| Compound | Symmetry | Functional | Result |
|---|---|---|---|
| La3FeO6 | R3, rhombohedral | GGA-PBEsol | C13 80.51 GPa; C33 97.86 GPa; C44 34.44 GPa; largest atomic spin magnetic moment 3.753 μB; Hill-averaged Poisson ratio 0.354 |
| Y2ScAlO6 | P-6m2, hexagonal | GGA-PBEsol | C13 126.5 GPa; C33 253.0 GPa; C44 99.92 GPa; Hill-averaged Poisson ratio 0.305; longitudinal acoustic velocity (polycrystalline average) 7.726 km s⁻¹; polycrystalline transverse sound velocity 4.093 km s⁻¹ |
| WMoN2 | P3m1, trigonal | GGA-PBE | C13 231.7 GPa; C33 624.6 GPa; C44 50.86 GPa; Hill-averaged Poisson ratio 0.378; longitudinal acoustic velocity (polycrystalline average) 5.921 km s⁻¹; polycrystalline transverse sound velocity 2.625 km s⁻¹ |
| AuCuSb2 | P-3m1, trigonal | GGA-PBE | C13 57.75 GPa; C33 127.5 GPa; C44 23.49 GPa; Hill-averaged Poisson ratio 0.384; longitudinal acoustic velocity (polycrystalline average) 3.384 km s⁻¹; polycrystalline transverse sound velocity 1.467 km s⁻¹ |
| In2Ga3P5 | R3m | GGA-PBEsol | C13 39.78 GPa; C33 155.7 GPa; C44 36.44 GPa |
| VTaC2 | P4/mmm | GGA-PBE | C13 115.4 GPa; C33 693.0 GPa; C44 178.2 GPa |
| LuCoMnSi2 | I-4m2, tetragonal | GGA-PBE | C13 112.7 GPa; C33 183.6 GPa; C44 85.25 GPa; largest atomic spin magnetic moment 1.721 μB |
| ZrSn3S8 | R-3m | GGA-PBEsol | C13 18.35 GPa; C33 77.54 GPa; C44 21.36 GPa; Hill-averaged Poisson ratio 0.242 |
| TiNbN2 | P-6m2, hexagonal | GGA-PBE | C13 138.2 GPa; C33 619.5 GPa; C44 111.3 GPa; Hill-averaged Poisson ratio 0.269; longitudinal acoustic velocity (polycrystalline average) 8.558 km s⁻¹; polycrystalline transverse sound velocity 4.814 km s⁻¹ |
| Tl2VCS | P-6m2, hexagonal | GGA-PBEsol | C13 37.98 GPa; C33 162.8 GPa; C44 16.01 GPa; largest atomic spin magnetic moment 0.695 μB |
| AuCuSn2 | P-3m1 | GGA-PBE | C13 51.57 GPa; C33 142.8 GPa; C44 35.62 GPa |
| lithium thiogallate (LiGaS2) | I-42d, tetragonal | GGA-PBE | C13 39.29 GPa; C33 63.46 GPa; C44 33.14 GPa; Hill-averaged Poisson ratio 0.293; longitudinal acoustic velocity (polycrystalline average) 5.134 km s⁻¹; polycrystalline transverse sound velocity 2.777 km s⁻¹ |
| Hf3S5Se | R3, rhombohedral | PBE+D3(BJ) | C13 8.37 GPa; C33 43.56 GPa; C44 12.24 GPa; Hill-averaged Poisson ratio 0.210 |
| LiCuS | P42/mmc | r²SCAN | C13 52.07 GPa; C33 114.9 GPa; C44 44.88 GPa |
| LiAuSn2 | P-3m1, trigonal | LDA | C13 21.48 GPa; C33 68.38 GPa; C44 29.27 GPa; Hill-averaged Poisson ratio 0.319; longitudinal acoustic velocity (polycrystalline average) 2.802 km s⁻¹; polycrystalline transverse sound velocity 1.444 km s⁻¹ |
| scandium tantalate (ScTaO4) | I-4m2, tetragonal | GGA-PBEsol | C13 123.9 GPa; C33 188.9 GPa; C44 32.33 GPa; Hill-averaged Poisson ratio 0.358; longitudinal acoustic velocity (polycrystalline average) 6.406 km s⁻¹; polycrystalline transverse sound velocity 3.009 km s⁻¹ |
| ZrMoN2 | P-6m2, hexagonal | GGA-PBE | C13 124.5 GPa; C33 503.3 GPa; C44 75.66 GPa |
| LiCo2 | P6_3/mmc, hexagonal | GGA-PBEsol | C13 69.67 GPa; C33 209.1 GPa; C44 45.26 GPa; largest atomic spin magnetic moment 1.632 μB; Hill-averaged Poisson ratio 0.290 |
| Na4BaS2I2 | P4/mmm | GGA-PBEsol | C13 12.73 GPa; C33 25.82 GPa; C44 5.39 GPa; Hill-averaged Poisson ratio 0.334 |
| ThCo2Si2 | I4/mmm, tetragonal | GGA-PBEsol | C13 134.5 GPa; C33 236.3 GPa; C44 115.2 GPa; largest atomic spin magnetic moment 0.463 μB; Hill-averaged Poisson ratio 0.283; longitudinal acoustic velocity (polycrystalline average) 5.573 km s⁻¹ |
| GaAlTe2 | P3m1 | PBE+D3(BJ) | C13 9.79 GPa; C33 33.62 GPa; C44 10.20 GPa; Hill-averaged Poisson ratio 0.236 |
| WAlN2 | P3m1 | GGA-PBEsol | C13 163.1 GPa; C33 580.0 GPa; C44 70.45 GPa; Hill-averaged Poisson ratio 0.323; longitudinal acoustic velocity (polycrystalline average) 6.604 km s⁻¹; polycrystalline transverse sound velocity 3.380 km s⁻¹ |
| Ti2NCl | P-3m1, trigonal | GGA-PBEsol | C13 76.92 GPa; C33 295.2 GPa; C44 38.44 GPa; Hill-averaged Poisson ratio 0.276; longitudinal acoustic velocity (polycrystalline average) 6.978 km s⁻¹; polycrystalline transverse sound velocity 3.880 km s⁻¹ |
| TiCu2Al | P4mm, tetragonal | GGA-PBE | C13 120.7 GPa; C33 128.9 GPa; C44 95.09 GPa; Hill-averaged Poisson ratio 0.352; longitudinal acoustic velocity (polycrystalline average) 5.482 km s⁻¹; polycrystalline transverse sound velocity 2.620 km s⁻¹ |